Simulation summary

BeAs2 (C2/c) (+1.6% biaxial strain in the (001) plane, other dimensions held) was studied in r2SCAN, where its calculated smallest direct gap equals 0.582 eV.